Computed values

PBE+D3(BJ) predicts that ordered AuCl0.5I0.5 (Amm2) has a lowest zone-centre optic mode frequency (negative when imaginary) of 54.55 1/cm.

As measured, unstrained BeO (P63mc) has an electronic permittivity of 2.93 (infrared Lorentz oscillator parameter). PBEsol gives wurtzite beryllium monoxide (P63mc) (-1.6% uniaxial strain parallel to [0001]) a lowest zone-centre optic mode frequency (negative when imaginary) of 328.1 1/cm and an average electronic part of the relative permittivity of 3.120.

MACE-MPA-0+D3(BJ) (machine-learned potential) predicts that ordered MgS0.5Te0.5 (P3m1) (-2% isotropic strain within the (11-20) plane) has a lowest zone-centre optic mode frequency (negative when imaginary) of 60.46 1/cm.

PBE gives Sc3In2N5 (R-3m) (+1.5% biaxial strain in the (0001) plane) a lowest zone-centre optic mode frequency (negative when imaginary) of 77.16 1/cm.

PBEsol gives hafnium monosilicide (HfSi) (Cmmm) a lowest zone-centre optic mode frequency (negative when imaginary) of 96.65 1/cm.

PBE predicts that Ta2ZnSn (Pmmm) has a lowest zone-centre optic mode frequency (negative when imaginary) of -44.46 1/cm.

r2SCAN predicts that SrPd2As2 (strontium palladium arsenide) (I4/mmm) has a lowest zone-centre optic mode frequency (negative when imaginary) of 31.24 1/cm.

r2SCAN predicts that trigonal potassium germanium fluoride (using the K2IrF6 cell parameters) has a lowest zone-centre optic mode frequency (negative when imaginary) of 60.42 1/cm.